- O vacancy close to the GaN(0001)/Al₂SiO₅ interface, 0.8 Å into the amorphous Al2SiO5 from interface 1, the Ga face, (0001), of GaN against Al2SiO5, at a site bonded to 2 Al + 1 Ga, Fermi level at the VBM of GaN, against O2 molecules: HSE (remark: one site in one model; a lower structure may be missing; not checked against measurements) ΔHf (q = +2) -0.09 eV
- CH₃CHOH on acac-precovered Ir(111) (3.1 acac/nm²), 1.61 nm² cell, acac: acetylacetonate: r²SCAN+rVV10//rev-vdW-DF2 (remark: the same calculation in rev-vdW-DF2 missed its lab check on clean surfaces; the layer rearranges into a higher form than its reference, and a lower one may exist; the layer has a lower arrangement that the search missed; the search may have missed a lower arrangement of the layer) formation energy E_f with respect to gaseous CH₄, H₂O and H₂ 1.90 eV
- vacant oxygen site near the boundary between amorphous SiO₂ and the (-201) face of β-phase Ga₂O₃, 5.7 Å into the amorphous SiO2 from interface 1, at a site bonded to 2 Si, Fermi level at the VBM of β-Ga2O3, against O2 molecules: HSE (remark: one site in one model; not converged with the cell's size; not checked against measurements) ΔHf (q = +2) 1.81 eV
- COOH adsorbed on Mo(110) precovered with 5.3 I per nm², 1.12 nm² cell: rev-vdW-DF2 (remark: this method missed its lab check on clean surfaces) formation energy E_f with respect to gaseous H₂O, CH₄ and H₂ 1.18 eV, change in E_ads with respect to the pristine surface (positive = less strongly bound) 0.62 eV
- P(CH₃)₂ adsorbed on Al/Cu-terminated η2-CuAl (001) (b < c < a axis convention): optB88-vdW//rev-vdW-DF2 (remark: the same calculation in rev-vdW-DF2 missed its lab check) formation energy E_f with respect to gaseous CH₄, PH₃ and H₂ -0.67 eV
- CH₂C adspecies on the Al termination of NiAl(100): RPBE//rev-vdW-DF2 (remark: the same calculation in rev-vdW-DF2 missed its lab check) formation energy relative to CH₄(g) and H₂(g) 2.59 eV
- SiF adsorbed on Si-terminated ZrSi2(021) (axes c < a < b): RPBE//rev-vdW-DF2 (remark: the same calculation in rev-vdW-DF2 missed its lab check) formation energy E_f with respect to gaseous HF, SiH₄ and H₂ -1.58 eV
- OH adsorbed on Rh(100): RPBE//rev-vdW-DF2 (remark: the same calculation in rev-vdW-DF2 missed its lab check) formation energy relative to H₂O(g) and H₂(g) 0.13 eV
- vanadium in place of silicon close to where SiO₂ meets the polar surfaces of the 4H polytype of SiC, 1.3 Å into the 4H-SiC from interface 2, the C face, (000-1), of 4H-SiC against SiO2, at a site bonded to 4 C, Fermi level at the VBM of 4H-SiC, against bcc V and Si: HSE (remark: one site in one model; includes a wider rearrangement of the stack; not converged with the cell's size; a hybrid's energy for a metal is a doubtful reference; not checked against measurements) ΔHf (q = -2) 7.41 eV, ΔHf (q = -3) 10.77 eV
- O interstitial in amorphous Ga-Zn-O (Ga:Zn = 2:1), mean over 3 sites with 2 Ga + 1 Zn around the defect's anion, Fermi level at the conduction band minimum, against ½O2: HSE (remark: a learned potential made the glass; not checked against measurements, and a related check on crystals missed) charged-state formation energy (q = -2) -2.24 eV
- SiCl₂F(ads) on Ti₅Si₃(0001) with Si/Ti termination: RPBE//rev-vdW-DF2 (remark: the same calculation in rev-vdW-DF2 missed its lab check; the program warned about an electronic state) formation energy referenced to gas-phase HF, SiH₄, HCl and H₂ -3.87 eV
- F-doped amorphous In-Zn-O (one F_O, In:Zn = 2:1), on a fourfold O site with Zn (1.89, 1.98 Å) and In (2.15, 2.18 Å) neighbors in the pristine host, Fermi energy at the conduction band edge, with respect to ½F₂ and ½O₂: r²SCAN (remark: a learned potential made the glass; not checked against measurements; one site in one model; includes a lasting rearrangement of the glass) charged-state formation energy (q = +1) -1.90 eV
- CHCC adsorbed on Hf/N-terminated HfN(100): RPBE//rev-vdW-DF2 (remark: the same calculation in rev-vdW-DF2 missed its lab check) formation energy relative to CH₄(g) and H₂(g) 5.31 eV
- F interstitial in amorphous In-Ga-Zn-O (In:Ga:Zn = 2:3:1), site where it relaxes to a fluoride ion in charge state -1, F coordinated to two Ga atoms at 1.99 and 1.99 Å, EF at the CBM, relative to ½F₂: HISS (remark: a learned potential made the glass; not checked against measurements; one site in one model; may include the glass's own relaxation) charged-state formation energy (q = -1) -3.72 eV
- near-interfacial H_i defect in the a-SiO₂/single-layer MoS₂ heterostructure, 0.4 Å into the monolayer MoS2 from interface 2, bonded to 1 O at charge +1, bonded to 1 S at charge -1, Fermi level at the VBM of monolayer MoS2, against H2 molecules: HISS (remark: one site in one model; not checked against measurements) ΔHf (q = 0) 1.43 eV, ΔHf (q = -1) 3.31 eV
- V_Al near the SiO₂/Al₀.₂₅Ga₀.₇₅N interface on the polar faces of Al₀.₂₅Ga₀.₇₅N, 5.9 Å into the Al0.25Ga0.75N from interface 1, the metal face, (0001), of Al0.25Ga0.75N against SiO2, at a site bonded to 4 N, Fermi level at the VBM of Al0.25Ga0.75N, against fcc Al: HSE (remark: one site in one model; the defect moves or rebonds away from this site; includes a wider rearrangement of the stack; not converged with the cell's size; an unsure charge correction; a hybrid's energy for a metal is a doubtful reference; not checked against measurements) ΔHf (q = +4) 6.20 eV
- single O₂ molecule in an interstitial position in amorphous 3:1 In-Ga oxide, mean for sites next to voids, Fermi energy at the conduction band edge, with respect to gaseous O₂: r²SCAN (remark: a learned potential made the glass; not checked against measurements, and a related check on crystals missed; without dispersion) charged-state formation energy (q = 0) 1.02 eV, charged-state formation energy (q = -1) 0.69 eV, charged-state formation energy (q = -2) 0.68 eV
- SiH3SiH2SiH2 adsorbed on Si-terminated PtSi(011) (axes b < a < c) precovered with 3.8 CH2CHCH2 per nm², supercell area of 1.58 nm²: optB88-vdW//rev-vdW-DF2 (remark: the same calculation in rev-vdW-DF2 missed its lab check on clean surfaces) formation energy relative to SiH₄(g) and H₂(g) -0.79 eV, change in E_ads with respect to the pristine surface (positive = less strongly bound) 0.29 eV
- SiHF₂* on Si-terminated HfSi(210) (cell axes b < c < a): rev-vdW-DF2 (remark: this method missed its lab check) formation energy E_f with respect to gaseous HF, SiH₄ and H₂ -3.31 eV
- single N₂ molecule in an interstitial position in amorphous 1:5 In-Zn oxide, at a void-edge site hosting molecular N₂ at q = 0, neither N coordinated to a metal, EF = EC, N₂ gas reference: HSE06 (relaxed in HSE06) (remark: a learned potential made the glass; not checked against measurements; without dispersion; one site in one model; includes a lasting rearrangement of the glass) charged-state formation energy (q = 0) 1.92 eV
- interstitial Cl in amorphous Ga-Zn oxide (Ga:Zn = 1:1), mean over sites, Fermi level at the conduction band minimum, against ½Cl2: DD-PBE0 (remark: a learned potential made the glass; not checked against measurements) charged-state formation energy (q = -1) -1.96 eV
- CH₃CH(CH₂)N(ads) on CoSi₂(110) with Co/Si termination: optB88-vdW//rev-vdW-DF2 (remark: the same calculation in rev-vdW-DF2 missed its lab check) formation energy E_f with respect to gaseous CH₄, NH₃ and H₂ 1.62 eV
- H interstitial near the Si(111) interface with Si₃N₄, interface 1, depth 0.6 Å (a-Si₃N₄), coordinated by 1 N at charge +1 and by 1 Si at charge -1, EF = Si VBM, H₂ reference molecules: HISS (remark: one site in one model; not checked against measurements) ΔHf (q = +1) -0.62 eV, ΔHf (q = -1) 2.09 eV
- SiH3SiH2 adsorbed on Si-terminated IrSi(011) (axes b < a < c) precovered with 4.4 PF3 per nm², supercell area of 1.57 nm²: RPBE//rev-vdW-DF2 (remark: the same calculation in rev-vdW-DF2 missed its lab check on clean surfaces; the surface itself rearranges; a bond is so stretched that an adsorbate may be little more than its pieces) formation energy relative to SiH₄(g) and H₂(g) 1.32 eV